Simulation summary

r2SCAN gives alpha-NaAlH4 a D_calc of 1.32 g/cm3, a formation energy with respect to competing phases of -14 meV per atom and a cohesion energy of 2.54 eV/atom. As measured, NaAlH4 (I41/a) has a density of 1.27 g/cm³. r²SCAN+rVV10 predicts that Bi2HfO2(O2)Se in Pc has an atomic volume of 17.4 Å3/atom. r2SCAN gives Fe5Si3 in Cmcm an E_form of -0.24 eV/atom. Experimentally, Fe5Si3 (P63/mcm) has a formation enthalpy of -245 kJ/mol (298 K). HSE06+D3 predicts that CaBi2SeS3 in R3m has a calculated direct gap Eg^dir of 1.50 eV, a D_calc of 6.04 g/cm3 and a formation energy with respect to competing phases of 38 meV per atom. r²SCANh gives K3Na3Lu8O15 in P3m1 an E_form of -3.14 eV/atom. r2SCAN predicts that Mn3NiSi4 in R3 has a D_calc of 6.09 g/cm3, a formation energy with respect to competing phases of 36 meV per atom, a cohesion energy of 4.46 eV/atom and a N(EF) of 0.54 per eV per atom. r2SCAN predicts that Ni2BeAl in P4/mmm (remark: the magnetic order is undecided) has a max. atomic moment of 0.12 μ_B, a μ0M of 0.06 T, a magnitude of the spin polarisation P at the Fermi energy of 2 % and a lowest energy among non-FM spin configurations, referenced to FM of 1 meV per magnetic atom. HSE06 predicts that SrCaNCl in R-3m has a calculated band-gap energy of 3.01 eV. PBE gives Ta3VO6 in P1 a max. atomic moment of 1.35 μ_B, a μ0M of 0.00 T and a lowest energy among non-FM spin configurations, referenced to FM of -4 meV per magnetic atom. r²SCAN+rVV10 predicts that CrO(SO4) in C2/c has a D_calc of 3.46 g/cm3, a formation energy with respect to competing phases of 36 meV per atom, a cohesion energy of 4.73 eV/atom and a N(EF) of 0.06 per eV per atom. r²SCAN+U predicts that NiRh2O6 in P42/mnm has an atomic volume of 10.1 Å3/atom. PBE gives Y2OS2 in P21/c a net spin moment of 0.00 μ_B/atom. r²SCAN+U+rVV10 predicts that PbMn2O4 in C2221 has an atomic volume of 12.2 Å3/atom. r²SCAN+rVV10 gives Li2TlVO4 in I-42m a net spin moment of 0.00 μ_B/atom. r²SCAN+rVV10 gives RbZnGa2As3 in Immm a net spin moment of 0.00 μ_B/atom. r2SCAN gives Th3Be2Si2C in R-3m a net spin moment of 0.00 μ_B/atom.